Simulation summary

At the r2SCAN level, a (0 1 0)-oriented surface of triclinic Ba17CdCr12S36 [P1, no. 1] shows a surface energy of 0.67 J/m².
At the r2SCAN level, a (1 0 -1)-oriented surface of monoclinic Sr5La6Nb4O24 [C2/c, no. 15] shows a surface energy of 1.06 J/m².
At the r2SCAN+rVV10 level, the (001) surface of K2CuCl5 [I4mm] shows a surface energy of 0.26 J/m².
At the r2SCAN level, the (110) surface of ZrTa2Al4 [I4/mmm] shows a surface energy of 2.12 J/m².
At the r2SCAN level, a (0 1 -1)-oriented surface of triclinic potassium gadolinium double molybdate shows a surface energy of 0.41 J/m².
At the r2SCAN+rVV10 level, the (0001) surface of LiZnSb [P63mc] shows a surface energy of 0.55 J/m².
According to r2SCAN+rVV10, a (1 1 0)-oriented surface of chalcopyrite MgSiSb2 has a surface energy of 0.67 J/m².
According to r2SCAN, a (2 0 -1)-oriented surface of monoclinic Cu2CdIn2Se5 [Cm, no. 8] has a surface energy of 0.47 J/m².
According to r2SCAN, a (0 1 3)-oriented surface of orthorhombic ZnScGaO4 [Imma, no. 74] has a surface energy of 1.44 J/m².
According to r2SCAN, a (0 1 0)-oriented surface of orthorhombic Nb5Cu [Cmmm, no. 65] has a surface energy of 2.15 J/m².
At the r2SCAN level, the (102) surface of NaInTe2 [I-42d] (remark: perhaps lowered by a distortion) shows a surface energy of 0.30 J/m².
According to r2SCAN, a (1 0 3)-oriented surface of tetragonal GdNi2Ge2 [I4/mmm, no. 139] has a surface energy of 1.20 J/m².